First-principles data

With BLYP, we obtain for the (010) facet of Ni₃Sb₂As₂ [P2₁/c] (6.4 Å slab) a mean density of states in a window of roughly ±0.2 eV centred on E_F of 0.997 states/eV per atom.
With HSE12s+SOC, we obtain for CuThPO [P4/nmm] a mean density of states in a window of roughly ±0.2 eV centred on E_F of 0.019 states/eV per atom.
Calculations on the (0001) facet of SnGa₂Mn₂ [P-3m1] (9.9 Å slab) with vdW-DF-C09 yield a mean density of states in a window of roughly ±0.2 eV centred on E_F of 0.845 states/eV per atom, a degree of spin polarisation around E_F of -38.37 % and a largest single-site spin moment (m_max) of 2.784 μB.
Calculations on a (0001)-oriented slab of Sn₃Ni₂ (about 11 Å thick, with palladium in place of the outermost nickel) with PBEsol yield a mean density of states in a window of roughly ±0.2 eV centred on E_F of 0.536 states/eV per atom.
Calculations on the (10-10) facet of Sn₆CuAu₅ [P-31m] (19.3 Å slab) with HSE06 (remark: doubtful) yield a mean density of states in a window of roughly ±0.2 eV centred on E_F of 0.368 states/eV per atom.
With r2SCAN, we obtain for the (11-20) surface of SrCoNi2 [R-3m] (8.0 Å film) a mean density of states in a window of roughly ±0.2 eV centred on E_F of 0.774 states/eV per atom, a degree of spin polarisation around E_F of -54.49 % and a largest single-site spin moment (m_max) of 2.036 μB.
With HSE06, we obtain for the (110) facet of Al₅Ni₂Co₃ [P4/mmm] (8.0 Å slab) a mean density of states in a window of roughly ±0.2 eV centred on E_F of 0.292 states/eV per atom.
Calculations on the (10-10) facet of Co₅W [P-62m] (15.1 Å slab) with r2SCAN yield a mean density of states in a window of roughly ±0.2 eV centred on E_F of 0.985 states/eV per atom, a degree of spin polarisation around E_F of -33.65 % and a largest single-site spin moment (m_max) of 1.865 μB.
Calculations on the (100) facet of AgAu₃ [I4/mmm] (8.1 Å slab) with r2SCAN+SOC (remark: doubtful) yield a mean density of states in a window of roughly ±0.2 eV centred on E_F of 0.335 states/eV per atom.
Calculations on AlZnIr₂ [Fm-3m] with LDA yield a mean density of states in a window of roughly ±0.2 eV centred on E_F of 0.266 states/eV per atom and an average Fermi velocity of 9.180 10⁵ m/s.
With HSE06, we obtain for the (0001) surface of Fe [R-3m] (3.9 Å film) a mean density of states in a window of roughly ±0.2 eV centred on E_F of 1.009 states/eV per atom.
With r2SCAN, we obtain for the (11-20) surface of CaPtP [P-6m2] (16.1 Å film) a mean density of states in a window of roughly ±0.2 eV centred on E_F of 0.479 states/eV per atom.
Calculations on a (001)-oriented slab of La₄GeSb (approximately 9 Å thick, indexed in the unit cell of the ordered structure) with LDA yield a mean density of states in a window of roughly ±0.2 eV centred on E_F of 1.339 states/eV per atom.
With LDA, we obtain for a (10-10)-oriented slab of AuPd₂Y₃Mg₃ (around 13 Å in thickness, indices relative to the ordered structure's axes, outermost Y exchanged for Sc) a mean density of states in a window of roughly ±0.2 eV centred on E_F of 0.907 states/eV per atom.
With PBEsol, we obtain for a (10-11)-oriented slab of Ru₅Cr₈ (about 8 Å thick, with molybdenum in place of the outermost chromium) a mean density of states in a window of roughly ±0.2 eV centred on E_F of 1.182 states/eV per atom.
With LDA, we obtain for the (001) facet of AlY₃Se₂ [Immm] (19.0 Å slab) a mean density of states in a window of roughly ±0.2 eV centred on E_F of 0.302 states/eV per atom.
Calculations on the (11-20) facet of Hf₂CSb [P6₃/mmc] (5.1 Å slab) with r2SCAN+SOC yield a mean density of states in a window of roughly ±0.2 eV centred on E_F of 0.451 states/eV per atom.
With SG4, we obtain for the (100) surface of Au4InSi [P-1] (13.4 Å film) (remark: doubtful: the cells may differ in a second way, such as a distortion that only some of them made, so their differences needn't come from the stated change) a mean density of states in a window of roughly ±0.2 eV centred on E_F of 0.333 states/eV per atom.
With WC, we obtain for Mg5Zr4 [I4/mmm] a mean density of states in a window of roughly ±0.2 eV centred on E_F of 0.722 states/eV per atom.
Calculations on the (100) surface of Th2Pd2In [P4/mbm] (3.9 Å film) with BEEF-vdW yield a mean density of states in a window of roughly ±0.2 eV centred on E_F of 1.379 states/eV per atom.
With PBEsol, we obtain for the (110) facet of Pt₅Ge [C2/m] (8.9 Å slab) a mean density of states in a window of roughly ±0.2 eV centred on E_F of 0.967 states/eV per atom.
Calculations on Fe3Co2Pd [P4/mmm] with optB88-vdW yield a mean density of states in a window of roughly ±0.2 eV centred on E_F of 0.808 states/eV per atom, a degree of spin polarisation around E_F of -66.34 % and a largest single-site spin moment (m_max) of 2.853 μB.
With PBEsol, we obtain for InSn3Bi [P21/m] a mean density of states in a window of roughly ±0.2 eV centred on E_F of 0.522 states/eV per atom.
With r2SCAN+rVV10, we obtain for the (100) facet of Al₄Ni₃Ti [I4/mmm] (9.7 Å slab) a mean density of states in a window of roughly ±0.2 eV centred on E_F of 0.581 states/eV per atom, a degree of spin polarisation around E_F of 5.75 % and a largest single-site spin moment (m_max) of 1.260 μB.
Calculations on the (100) facet of Pd₇YSi₂ [I4/mmm] (8.0 Å slab) with r2SCAN+D3(BJ) yield a mean density of states in a window of roughly ±0.2 eV centred on E_F of 0.417 states/eV per atom.
Calculations on MnTaTi₄ [C2/m] with r2SCAN yield a mean density of states in a window of roughly ±0.2 eV centred on E_F of 0.855 states/eV per atom.
With HISS, we obtain for the (100) facet of BiPd₄Pt₄ [I4/mmm] (4.2 Å slab) a mean density of states in a window of roughly ±0.2 eV centred on E_F of 0.711 states/eV per atom.
Calculations on GaCoGe [F-43m] with BEEF-vdW yield a mean density of states in a window of roughly ±0.2 eV centred on E_F of 0.640 states/eV per atom and an average Fermi velocity of 6.000 10⁵ m/s.
Calculations on the (10-10) surface of Mg5Bi [P-62m] (9.6 Å film) with PBEsol (remark: doubtful) yield a mean density of states in a window of roughly ±0.2 eV centred on E_F of 0.608 states/eV per atom.
Calculations on the (110) facet of Al₄Pd₃Mn [P4/mmm] (4.2 Å slab) with PBEsol yield a mean density of states in a window of roughly ±0.2 eV centred on E_F of 0.491 states/eV per atom, a degree of spin polarisation around E_F of -11.57 % and a largest single-site spin moment (m_max) of 3.292 μB.
Calculations on the (001) facet of Zr₈Si [I4/mmm] (6.3 Å slab) with PBEsol yield a mean density of states in a window of roughly ±0.2 eV centred on E_F of 1.272 states/eV per atom.
Calculations on the (001) facet of TiNiSi-type AlPdY (15.3 Å slab) with HSE03 yield a mean density of states in a window of roughly ±0.2 eV centred on E_F of 0.523 states/eV per atom.